Calculated properties

Crystal	Space group	System	Method	Remark	Result
S at the coincidence interface of Ru(0001) with Al-terminated α-Al2O3(0001)	-	one solute atom per 0.76 nm², matched at 3:1 surface cells, rotated by 30°, Al2O3 strained by -1.6% and -1.6%	r²SCAN	this method missed its lab check; an idealized interface, with no sites tried inside the Al2O3; the cell's two interfaces act on each other across the thin layer; a lower structure may exist	Rice-Wang change in work of separation per solute atom, solute on the Ru fracture surface (negative if embrittling) -3.05 eV; change in ideal work of separation per area, solute remaining on the Ru surface -0.64 J m⁻²
polar orthorhombic (Pca21) ZrO2 with Sr on 3.12% of the cation sites and Mo on 3.12% of the cation sites	-	stress-free, one quasi-random Zr30SrMoO64 cell	r2SCAN+rVV10	-	one third of the trace of the static dielectric tensor at fixed strain 27.2; static dielectric constant along the long a axis at fixed strain 22.6; κ along b (static, fixed strain) 28.8; εcc(0) at fixed strain, c being the polar axis 30.1
Al(N(CH3)2)2 + ScI3 → Al(N(CH3)2)2I + ScI2 (all species adsorbed, Al3Sc(111), Al/Sc termination)	-	-	harmonic transition-state theory on rev-vdW-DF2	this method missed its lab check on barriers	log10 of the forward rate coefficient in s⁻¹ per surface site at 200 °C, for unit coverages of the reactants 1.6; log10 of the forward rate coefficient in s⁻¹ per surface site at 300 °C, for unit coverages of the reactants 3.3; log10 of the forward rate coefficient in s⁻¹ per surface site at 400 °C, for unit coverages of the reactants 4.5; lg(k_rev/s⁻¹) at 300 °C, site-normalised, unit coverages 12.5
copper (Cu)	#225	sulfur on a lattice site, 108-site supercell	r²SCAN	-	S Bader charge -0.75 e; shortest S-Cu interatomic distance 2.53 Å; number of atoms in the first coordination shell around S 12; Ω_rel 4.1 Å3; one-third of the trace of the elastic dipole tensor 4.2 eV
a regular Ga-O bond near the interface of amorphous HfO2 on amorphous InGaZnO4	-	1.4 Å into the amorphous InGaZnO4 from interface 2, total charge 0, reaction: among the atoms of Ga-O + H2, a step that breaks Ga-O and H-H and forms Ga-O, In-H, Zn-O and O-H	r²SCAN	one path at one site in one model; not checked against measurements	initial-state energy relative to the isolated neutral site and gas-phase H2 1.46 eV; energy of the reaction-path end point relative to the neutral site and H2 at infinite separation 1.34 eV
gaseous V(SiH3)Cl3⁺	-	triplet, rearranged, cation of: trichloro(silyl)vanadium	ωB97X-D3(BJ)	-	ZPE correction 0.820 eV; highest harmonic vibrational frequency 2370 cm⁻¹
O dangling bond (one Hf back-bond) near the a-HfO2/1L-WSe2 interface	-	1.2 Å into the amorphous HfO2 from interface 1, total charge 0, reaction: O-H + H′2 → O-H′ + HH′	HSE06+D3(BJ)	one path at one site in one model; not checked against measurements	energy of the reaction's starting structure, taking the isolated uncharged passivated site plus H2 in vacuum as zero -0.18 eV; product-state energy referenced to the isolated neutral passivated defect and gaseous H2 -0.18 eV
a-Al2O3 (7.2 OH/nm²)	-	reaction O-H* + HfCpCl3 → O-HfCl3* + CpH (HfCpCl3 = trichloro(cyclopentadienyl)hafnium), 1.11 nm² cell	rev-vdW-DF2//r2SCAN+rVV10	r2SCAN+rVV10 missed its lab check on barriers; a higher saddle may lie on the way; one patch of a glass that a learned potential made; other bonds change too; the slab has a lower form	ETS − E(separated reactants) -0.48 eV